Computed values

Conduction-band electrons in vacancy-ordered double perovskite PtRb2I6 was studied in r²SCAN + spin-orbit coupling (remark: The undoped crystal's own electrons and holes change the coefficient by 10 μV/K or more up to 10¹⁹ per cm³ at 600 K and up to 10¹⁹ at 900 K, and the second set's often at heavier doping and lower temperature too. Those values hang on the gap, and on giving electrons and holes the same relaxation time. r2SCAN usually makes a gap too narrow. HSE06 gives these bands a gap of 0.91 eV), where its (S²σ/τ)_max at T = 300 K equals 7.1 ×10¹⁰ W/(m K² s), its (S²σ/τ)_max at T = 600 K equals 19 ×10¹⁰ W/(m K² s) and its (S²σ/τ)_max at T = 900 K equals 29 ×10¹⁰ W/(m K² s). Hole carriers in half-Heusler PtScSb (F-43m) was studied in r²SCAN + spin-orbit coupling (remark: The undoped crystal's own electrons and holes change the coefficient by 10 μV/K or more up to 10¹⁸ per cm³ at 600 K and up to 10¹⁹ at 900 K, and the second set's often at heavier doping and lower temperature too. Those values hang on the gap, and on giving electrons and holes the same relaxation time. HSE06 gives these bands a gap of 0.79 eV), where its peak thermoelectric power factor per relaxation time at 900 K for a thermopower magnitude of 100 μV/K or more equals 30 ×10¹⁰ W/(m K² s). Conduction-band electrons in rock-salt SnSe (Fm-3m) was studied in r²SCAN + spin-orbit coupling (remark: The undoped crystal's own electrons and holes change the coefficient by 10 μV/K or more up to 10¹⁸ per cm³ at 300 K, up to 10¹⁹ at 600 K and up to 10²⁰ at 900 K, and the second set's often at heavier doping and lower temperature too. Those values hang on the gap, and on giving electrons and holes the same relaxation time. r2SCAN usually makes a gap too narrow. HSE06 gives these bands a gap of 0.20 eV), where its peak thermoelectric power factor per relaxation time at 900 K for a thermopower magnitude of 100 μV/K or more equals 91 ×10¹⁰ W/(m K² s). Electrons in CaTiO3 (Imma) was studied in HSE06 + spin-orbit coupling, where its peak thermoelectric power factor per relaxation time at 300 K for a thermopower magnitude of 100 μV/K or more equals 19 ×10¹⁰ W/(m K² s). Within r²SCAN + spin-orbit coupling, hole carriers in CdI2-type PtO2 is found to have a (S²σ/τ)_max at T = 300 K of 28 ×10¹⁰ W/(m K² s), a (S²σ/τ)_max at T = 600 K of 47 ×10¹⁰ W/(m K² s) and a (S²σ/τ)_max at T = 900 K of 60 ×10¹⁰ W/(m K² s). Electrons in SrCrO4 (I41/a) was studied in HSE06 + spin-orbit coupling, where its (S²σ/τ)_max at T = 300 K equals 11 ×10¹⁰ W/(m K² s), its (S²σ/τ)_max at T = 600 K equals 23 ×10¹⁰ W/(m K² s) and its (S²σ/τ)_max at T = 900 K equals 28 ×10¹⁰ W/(m K² s). Within r²SCAN + spin-orbit coupling, hole carriers in ordered Sn0.25Ge0.75Te (R3m) (remark: The undoped crystal's own electrons and holes change the coefficient by 10 μV/K or more up to 10¹⁸ per cm³ at 300 K, up to 10¹⁹ at 600 K and up to 10¹⁹ at 900 K, and the second set's often at heavier doping and lower temperature too. Those values hang on the gap, and on giving electrons and holes the same relaxation time. r2SCAN usually makes a gap too narrow. HSE06 gives these bands a gap of 0.17 eV) is found to have a (S²σ/τ)_max at T = 300 K of 14 ×10¹⁰ W/(m K² s), a (S²σ/τ)_max at T = 600 K of 41 ×10¹⁰ W/(m K² s) and a (S²σ/τ)_max at T = 900 K of 64 ×10¹⁰ W/(m K² s). Hole carriers in Pt3NdB (P4mm) was studied in r²SCAN + spin-orbit coupling (remark: The undoped crystal's own electrons and holes change the coefficient by 10 μV/K or more up to 10²¹ per cm³ at 300 K, up to 10²¹ at 600 K and up to 10²¹ at 900 K, and the second set's often at heavier doping and lower temperature too. Those values, of which some even have their sign reversed, hang on the overlap, and on giving electrons and holes the same relaxation time. r2SCAN can close a real gap. In the DFT code and without spin-orbit coupling, HSE06 gives these bands no gap), where its (S²σ/τ)_max at T = 600 K equals 0.017 ×10¹⁰ W/(m K² s) and its (S²σ/τ)_max at T = 900 K equals 0.21 ×10¹⁰ W/(m K² s). Hole carriers in ordered Mg0.2Cd0.8Se (R3m) was studied in r²SCAN + spin-orbit coupling, where its peak thermoelectric power factor per relaxation time at 300 K for a thermopower magnitude of 100 μV/K or more equals 3.2 ×10¹⁰ W/(m K² s) and its peak thermoelectric power factor per relaxation time at 600 K for a thermopower magnitude of 100 μV/K or more equals 14 ×10¹⁰ W/(m K² s). Hole carriers in ScAlB2O6 (R-3) was studied in r²SCAN + spin-orbit coupling, where its (S²σ/τ)_max at T = 300 K equals 21 ×10¹⁰ W/(m K² s), its (S²σ/τ)_max at T = 600 K equals 49 ×10¹⁰ W/(m K² s) and its (S²σ/τ)_max at T = 900 K equals 58 ×10¹⁰ W/(m K² s). Hole carriers in Cu3TlSe2 (C2/m) was studied in r²SCAN + spin-orbit coupling (remark: The undoped crystal's own electrons and holes change the coefficient by 10 μV/K or more up to 10¹⁹ per cm³ at 300 K, up to 10²⁰ at 600 K and up to 10²⁰ at 900 K, and the second set's often at heavier doping and lower temperature too. Those values, of which some even have their sign reversed, hang on the gap, and on giving electrons and holes the same relaxation time. r2SCAN usually makes a gap too narrow. HSE06 gives these bands a gap of 0.62 eV), where its (S²σ/τ)_max at T = 300 K equals 10 ×10¹⁰ W/(m K² s), its (S²σ/τ)_max at T = 600 K equals 23 ×10¹⁰ W/(m K² s) and its (S²σ/τ)_max at T = 900 K equals 35 ×10¹⁰ W/(m K² s). Conduction-band electrons in InCdAgSe3 (Cm) was studied in r²SCAN + spin-orbit coupling (remark: The undoped crystal's own electrons and holes change the coefficient by 10 μV/K or more up to 10¹⁸ per cm³ at 600 K and up to 10¹⁹ at 900 K, and the second set's often at heavier doping and lower temperature too. Those values hang on the gap, and on giving electrons and holes the same relaxation time. r2SCAN usually makes a gap too narrow. HSE06 gives these bands a gap of 0.71 eV), where its peak thermoelectric power factor per relaxation time at 900 K for a thermopower magnitude of 100 μV/K or more equals 4.8 ×10¹⁰ W/(m K² s).